Computed values

- hexagonal YGa2(10-11)/cubic NiAl(110) junction: r2SCAN+rVV10 work per unit area to separate the interface into two free surfaces 2.50 J/m^2, shortest film–substrate distance 2.44 Å, ΔΦ (YGa2 relative to NiAl) -0.71 eV
- interface of In0.25Al0.75As0.6875Sb0.3125 with InxGa1−xAs (x = 0.25) grown on InP(001): HSE06+SOC CBO (In0.25Ga0.75As relative to In0.25Al0.75As0.6875Sb0.3125) -0.855 eV, VBO (In0.25Al0.75As0.6875Sb0.3125 relative to In0.25Ga0.75As) -0.107 eV, calculated energy gap of In0.25Al0.75As0.6875Sb0.3125 1.570 eV, calculated energy gap of In0.25Ga0.75As 0.609 eV
- amorphous Ba2La2O5 on GaN: r2SCAN meta-GGA (remark: a learned potential made the glass) insulator density 5.266 g/cm^3, electronic contribution to the insulator's dielectric constant 3.671
- O_C substitutional impurity at the interface between TiC(111) and 4H-SiC(0001), 3.05×10¹⁴ atoms/cm²: r2SCAN meta-GGA (remark: the cell has a built-in field; a lone dopant may differ; an idealized interface; this method failed its lab check on Si and Ge) n-type Schottky barrier height 0.97 eV, hole Schottky barrier height 1.63 eV